First-principles data

Si-terminated bare CoSi2(111) surface (outermost trilayer Si-Co-Si), Si atom (bonded to O and 3 C) of intact adsorbed SiMe3(OMe), surface concentration Γ = 0.91 nm⁻²
functional: r2SCAN ΔSCF on r2SCAN+rVV10 geometries
remark: not checked against measurements
initial-state part of the Si 2p3/2 shift (relative to Si bonded to O and 3 C in gaseous SiMe3(OMe), after adding the adsorbate-free surface's work function): 2.25 eV

bare Rh(111), Si atom (bonded to 4 C) of intact adsorbed SiMe4, coverage 1.01 per nm²
functional: r2SCAN ΔSCF on r2SCAN+rVV10 geometries
remark: not checked against measurements
initial-state part of the Si 2p3/2 shift (relative to Si bonded to 4 C in gaseous SiMe4, after adding the adsorbate-free surface's work function): 1.01 eV

bare Ru(0001) surface, Si atom (bonded to 3 H and N) of intact adsorbed SiH3(NiPr2), surface concentration Γ = 0.99 nm⁻²
functional: r2SCAN ΔSCF on r2SCAN+rVV10 geometries
remark: not checked against measurements; at best metastable, as a reacted form is lower
initial-state part of the Si 2p3/2 shift (relative to Si bonded to 3 H and N in gaseous SiH3(NiPr2), after adding the adsorbate-free surface's work function): 1.21 eV